Simulation summary

Pca2₁ Hf0.5Zr0.5O2 with Y on 6.25% and Ta on 6.25% of the cation sites, (001) film at -2% biaxial strain, one quasi-random Hf14Zr14Y2Ta2O64 cell, uniform polarization reversal through the tetragonal structure by r2SCAN+rVV10 (remark: this method missed its lab check; real films switch at far lower fields) → forward intrinsic coercive field (maximum-slope estimate from the switching path) 13.1 MV/cm, intrinsic coercive field for backward switching, from the steepest slope of the energy path 13.3 MV/cm
wurtzite ZnO with Na on 8.33% of the cation sites and Ga on 8.33% of the cation sites, stress-free, one quasi-random Zn40Na4Ga4O48 cell, uniform polarization reversal through the layered hexagonal structure by DFT-LDA (remark: the same calculation in r2SCAN+rVV10 missed its lab check; real films switch at far lower fields) → forward intrinsic coercive field (maximum-slope estimate from the switching path) 16.2 MV/cm, intrinsic coercive field for backward switching, from the steepest slope of the energy path 15.1 MV/cm